DFT results

[r2SCAN] NbWAs2P2 in Cm: D(E) averaged from about 0.2 eV below to about 0.2 eV above EF = 0.421 states/eV per atom
[PBEsol] Hf2Mg2AsP3 in Pm, at p = 3 GPa: D(E) averaged from about 0.2 eV below to about 0.2 eV above EF = 0.184 states/eV per atom